First-principles data

Q: What does LAK give for PdAuAg6 in P4/mmm (-2.4% biaxial strain in the (001) plane, other dimensions held)?
A: The computed energy gap is 0.0 eV.